Simulation summary

A neutral Hf-on-Ti antisite in HfTiS2Se2 (space group C2/m) (36-atom cell, from the pure elements) was studied in r2SCAN+D3(BJ), where its formation energy equals -0.77 eV.

Within vdW-DF-cx, NbTaK2O6 (space group Fm-3m) is found to have a shear modulus (Hill average) of 122.1 GPa, a Young's modulus (Hill average) of 302.3 GPa, an energy of mixing from KTaO3 and KNbO3 in the Pm-3m structure of 0.529 meV/atom, a Poisson's ratio (Hill average) of 0.238, a longitudinal speed of sound in a polycrystal of 7.854 km/s and a transverse speed of sound in a polycrystal of 4.605 km/s.

Within SCAN, magnesium methanide(111) surface (space group Fm-3m) (18.8 Å thick film) (remark: doubtful: it includes the strain energy of another functional's geometry) is found to have a surface energy of 1.00 J/m2.

A neutral Na monovacancy (VNa) (6-fold site) in Na3Fr2Br5 (space group C2/m) (30-atom supercell) was studied in GGA-PBEsol, where its net spin moment of the cell equals 0.933 μB and its largest spin moment on one atom equals 0.149 μB.

tungsten dinitride(11-20) surface (space group P6422) (9.7 Å thick film) was studied in DFT-LDA (remark: doubtful: it includes the strain energy of another functional's geometry), where its surface energy equals 2.76 J/m2.

Zn2Cd2MgSe5 (space group R3m) was studied in MACE-MPA-0 (machine-learned potential), where its shear modulus (Hill average) equals 16.99 GPa, its Young's modulus (Hill average) equals 45.36 GPa, its elastic constant C11 equals 73.33 GPa, its elastic constant C12 equals 33.51 GPa, its elastic constant C13 equals 28.74 GPa and its elastic constant C33 equals 83.19 GPa.

A 2D slab of Hf3SSe2Te3 (space group R3) (1 monolayer) was studied in r2SCAN+D3(BJ), where its mean distance to the nearest neighbour equals 2.678 Å, its height between the outermost atoms equals 3.299 Å and its lattice constant a equals 6.657 Å.

Zn3PtSc3Si2(10-10) surface (space group P-62m) (22.5 Å thick film) was studied in HSE, where its computed band gap equals 0.00 eV.